When the reaction SiH2Cl* + H* → SiH2* + HCl(g) (elimination from an adsorbed fragment; the group's Cl leaves with the other site's H, and its Si atom bonds to that site) at an atom of a step's edge and a top atom bonded to it (C-SiH2Cl and Si-H) on otherwise H-passivated 4H-SiC(0001) surface with bilayer-high steps (cell cross-section 2.62 nm² parallel to the surface) is calculated with rev-vdW-DF2//r2SCAN+rVV10 (remark: not checked against measurements), the activation barrier from the start of the path is 2.68 eV and the reverse activation energy from the adsorbed products is 0.33 eV. When Si in an interstitial position in zirconia (ZrO2) (space group P42/nmc, no. 137) is calculated with hybrid DFT (HSE06) (remark: the guest may have taken a host atom's site), the closest silicon–oxygen distance, charge state 0 is 1.68 Å. When an In atom (bonded to 6 O; 3.75 Å from the defect) at interstitial H (charge +1; as a hydroxyl; nearest metals In at 2.6 Å, In at 2.6 Å, In at 2.7 Å, In at 3.1 Å and In at 3.3 Å) in am-In2O3 is calculated with DFT (r2SCAN) (remark: such values missed their lab check, which had only other elements; a learned potential made the glass), the ¹¹⁵In quadrupole coupling C_Q (eQV_zz/h) is -237 MHz and the asymmetry parameter η of the electric field gradient tensor is 0.71. We ran transition-state theory on rev-vdW-DF2//r2SCAN+rVV10 on the reaction O-H* + Hf(NMe2)4 → O-Hf(NMe2)3* + HNMe2 (Hf(NMe2)4 = tetrakis(dimethylamido)hafnium) at a full inhibitor layer of pivalic acid (bound by tBuCOOH + OH* → C5H9O2* + H2O; 3.3 per nm²) on amorphous HfO2 with 6.7 OH/nm² (cell footprint 1.19 nm², gas pressure set to 10 Pa) (remark: not checked against measurements; a surface atom is drawn up, over an unknown barrier; an unconfirmed saddle; one patch of a glass that a learned potential made; with estimated vibrations) and found that its E_a(from adsorbed state, 250 °C) in the Arrhenius rate law is 2.48 eV, its log10 k_fwd (k_fwd in s⁻¹, adsorbed reactant) at 250 °C is -14.0, its base-10 logarithm of the reverse rate coefficient in s⁻¹ at 250 °C is 7.9 and its log10 of the probability of reaction per gas-surface collision at 250 °C is -28.9. When a freestanding NW (wire axis ∥ [110], D = 0.58 nm) of tungsten disilicide (WSi2) (space group I4/mmm, no. 139) (W3Si6 per period, 9 atoms in total) is calculated with PBEsol on rescaled r2SCAN geometries (remark: partly reconstructed from the ideal cut), the N(E_F) is 1.05 states/(eV atom). We ran r2SCAN+rVV10 on an M-phase (P21/c) Hf0.5Zr0.5O2 (010) film with 2 layers of metal ions and vacuum on both sides (alternately stacked hafnium and zirconium planes, uncoated) (remark: not checked against measurements; it may have no barrier to the lower form; only metastable) and found that its layer-averaged cation Bader charge (cation layer 1, numbered from the side with the higher vacuum level) is 2.58 e and its layer-averaged cation Bader charge (cation layer 2, numbered from the side with the higher vacuum level) is 2.55 e. We ran PBE0-D3(BJ)//ωB97X-D3(BJ) on dissociative electron attachment to gas-phase NiOI yielding NiI⁻ + O (remark: not checked against measurements; a ground state's spin is unsure) and found that its reaction threshold energy from thermochemistry at 0 K is 1.78 eV. When the polar Pca2₁ phase of Hf0.5Zr0.5O2 with 6.25 cat.% Y and compensating vacancies on 1.56% of O sites (ε = -2% (biaxial), (111) film, Hf15Zr15Y2O63 SQS supercell, uniform P reversal along the tetragonal-mediated path) is calculated with r2SCAN+rVV10 (remark: not checked against measurements), the ferroelectric switching energy barrier is 44.7 meV per formula unit, the E_reversed − E_initial (dopants fixed in place) is 20.1 meV per formula unit, the spontaneous polarization P_s (half the switched charge along c) is 51.8 μC/cm² and the out-of-plane P_s is 30.9 μC/cm². When gaseous SiF2(OMe) (name: difluoro(methoxo)silicon) is calculated with ωB97M-V//ωB97X-D3(BJ), the proportion of Si 3s character in the vertically ionised molecular orbital is 35 %, the proportion of Si 3p character in the vertically ionised molecular orbital is 28 %, the proportion of O 2p character in the vertically ionised molecular orbital is 14 %, the proportion of F 2p character in the vertically ionised molecular orbital is 13 %, the hole-orbital weight outside the occupied free-atom shells (vertical ionization) is 7 % and the RMS radius of the vertically ionized orbital is 1.5 Å. We ran DFT (r2SCAN) on NiCuSb2 (nickel copper antimonide) (space group P-3m1, no. 164) (remark: not checked against measurements) and found that its areal ballistic conductance for transport normal to the (0001) plane is 0.564 ×10¹⁵ S/m², its areal ballistic conductance for transport normal to the (10-10) plane is 0.690 ×10¹⁵ S/m², its areal ballistic conductance for transport normal to the (11-20) plane is 0.700 ×10¹⁵ S/m², its areal ballistic conductance for transport normal to the (10-11) plane is 0.635 ×10¹⁵ S/m² and its orientation-averaged ballistic conductance per unit area is 0.645 ×10¹⁵ S/m². When the band of the bend of NH bonded to Al and Hf (mixed with the rock of NH2 bonded to Al; the lower in wavenumber of 2 such; one mode per cell) at the reacting site after the step N-H* + Hf(NEtMe)4 → N-Hf(NEtMe)3* + HNEtMe on AlN(10-10), with one NH2 on each top Al and one H on each top N (0.9 nm² cell) is calculated with r2SCAN+rVV10 (remark: noisy force constants; the product may have lower forms), the vibrational frequency in the harmonic approximation is 684 cm^-1. When the reaction TiCpCl2* + AlH(CH3)2Cl* → Ti(CH3)CpCl2* + AlH(CH3)Cl* on Al-terminated Al3Ti(110) is calculated with optB88-vdW//rev-vdW-DF2 (remark: the same calculation in rev-vdW-DF2 missed its lab check; a much lower path may exist), the activation energy relative to the separately adsorbed reactants is 1.81 eV. When an O atom (bonded to 1 Si at 1.61 Å, 1 Zr at 2.07 Å and 1 Hf at 2.46 Å; 0.5 Å from the defect's centre; 0.1 Å into the orthorhombic Hf0.5Zr0.5O2 from the interface) at an O vacancy (charge +2; 0.3 Å into the orthorhombic Hf0.5Zr0.5O2 from the interface) in a stack of orthorhombic Hf0.5Zr0.5O2(100) slab supported on non-crystalline SiO2 is calculated with HSE06 ΔSCF (remark: atoms' shifts narrowly missed their lab check; one small model of the interface; the alloy is an ordered stand-in; includes a wider rearrangement of the stack; atoms move off their sites; the defect has rebonded away from its first site; not converged with the cell's size), the XPS binding-energy shift of O 1s from the same atom's defect-free value is 0.91 eV. When the reaction Ir(acac)2* → Ir(acac)* + acac* on Al/Ir-terminated IrAl(110) (acac: acetylacetonate) is calculated with rev-vdW-DF2 (remark: DFT didn't follow the whole path), the d_TS(Ir-O), breaking bond is 2.10 Å, the magnitude of the imaginary frequency at the transition state in the rigid-slab approximation is 141 cm^-1, the net charge on the adsorbate at the saddle point (Bader partitioning) is -1.43 e and the zero-point energy correction to the forward activation energy is -0.04 eV. When the polar Pca2₁ phase of Hf0.5Zr0.5O2 with 6.25 cat.% Sc and compensating vacancies on 1.56% of O sites ((001) film, ε_xx = ε_yy = -1%, single SQS cell (Hf15Zr15Sc2O63)) is calculated with r2SCAN+rVV10, the ECN(Sc) is 6.3, the mean bond length around Sc is 2.129 Å, the ECN(Hf) is 6.7, the mean bond length around Hf is 2.122 Å, the ECN(Zr) is 6.7 and the mean bond length around Zr is 2.134 Å. We ran HSE06 on r2SCAN+rVV10 geometries on polar orthorhombic (Pca21) Hf0.5Zr0.5O2 with Ga on 6.25% of the cation sites and compensating vacancies on 1.56% of the O sites (clamped to the polar phase's (111) plane at -1% biaxial strain, in its own lowest orientation, one quasi-random Hf15Zr15Ga2O63 cell) (remark: not checked against measurements) and found that its E_HOMO − E_HOMO(polar Pca2_1 film), anion-aligned is 0.00 eV and its conduction band minimum relative to that of the polar Pca21 film (aligned at the anions) is 0.00 eV. We ran hybrid DFT (HSE06) on interstitial Ga in alpha-Al2O3 (space group R-3c) (in the lowest form on its migration path) (remark: a rival form or path lies close; not checked against measurements) and found that its min eig(P_ij), elastic dipole tensor, q = +3, E_F − E_VBM = 0 (positive for expansion) is 9.1 eV, its P_2 (principal elastic dipole components ordered P_1 ≤ P_2 ≤ P_3, positive = expansive), q = +3, E_F = E_VBM is 11.0 eV and its largest elastic dipole eigenvalue at charge +3, Fermi energy at the valence-band maximum (positive if the lattice expands) is 53.0 eV. We ran DFT (LDA) on Mg-doped monoclinic ZrO2 (P21/c) with Mg on 3.12% of cation sites and charge-compensating vacancies on 1.56% of O sites (epitaxial constraint: polar phase (111), biaxial strain +1%, orientation of lowest energy for this phase, 1 SQS, Zr31MgO63) (remark: not checked against measurements; the monoclinic phase is strongly distorted) and found that its ΔE relative to the polar Pca2_1 film is 21.1 meV per formula unit. When the gas-phase reaction SeH(OMe) → Se + MeOH is calculated with r2SCAN-D4//PBE0-D3(BJ) (remark: not checked against measurements; the products need a change of spin), the one-step enthalpic barrier at 298 K is 157.7 kJ/mol. We ran RPBE//rev-vdW-DF2 on the reaction Ti(CH3CH(CH3)O)2* + H* → Ti(CH3CH(CH3)O)* + CH3CH(CH3)OH* on N/Ti-terminated TiN(100) and found that its activation energy relative to the separately adsorbed reactants is 2.09 eV. We ran transition-state theory with Eckart tunneling on r2SCAN-D4//ωB97X-D3(BJ) on the gas-phase oxidative addition MoCp2 + NH3 → MoH(NH2)Cp2 (remark: the same calculation in ωB97M-V missed its lab check on rates; needs a change of spin, so may be far slower; may be far slower at low pressure) and found that its log10(k_∞/cm³ molecule⁻¹ s⁻¹) at 100 °C on the singlet surface is -21.5, its log10(k_∞/cm³ molecule⁻¹ s⁻¹) at 200 °C on the singlet surface is -20.0, its log10(k_∞/cm³ molecule⁻¹ s⁻¹) at 300 °C on the singlet surface is -19.0 and its log10(k_∞/cm³ molecule⁻¹ s⁻¹) at 400 °C on the singlet surface is -18.2. When a Mo atom (in C10H24MoN3; bonded to 3 N, and to Si of the surface) of the adsorbed product of the step Si-H* + Mo(NtBu)2(NMe2)2 → Si-Mo(NtBu)2(NMe2)* + HNMe2 on 2×1-reconstructed Si(100) slab with both atoms of every dimer singly H-terminated (surface coverage 0.85 nm⁻²) is calculated with PBEsol ΔSCF on r2SCAN+rVV10 geometries (remark: not checked against measurements; the product may have lower forms; less sure for a transition metal in a compound), the core-level Mo 3d5/2 binding-energy shift (relative to Mo bonded to 4 N in gaseous Mo(NtBu)2(NMe2)2) is -0.64 eV. When Ge-alloyed polar Pca2₁ Hf0.5Zr0.5O2 with Ge on 6.25% of cation sites (epitaxial constraint: polar phase (001), biaxial strain +3%, orientation of lowest energy for this phase, 1 SQS, Hf15Zr15Ge2O64) is calculated with r2SCAN+rVV10 (remark: the best-oriented polar phase is strongly distorted), the ECN(Ge) is 5.6, the mean bond length around Ge is 1.910 Å, the ECN(Hf) is 5.9, the mean bond length around Hf is 2.101 Å, the ECN(Zr) is 6.2 and the mean bond length around Zr is 2.133 Å. When a proton bound to O at the 180° domain wall on (11-20) in R3c LiNbO3 (Y-wall, charge state +1, defect site (0.625, 0.875, 0.25) in rhombohedral coordinates of the non-polar reference structure, 82 Å² wall area per defect) is calculated with PBEsol on r2SCAN+rVV10 geometries (remark: not checked against measurements; uncorrected for its images' field, which can attract the wall), the defect binding energy at the domain wall, where positive values favor binding is 0.088 eV and the absolute energy difference between the two domains is 0.009 eV.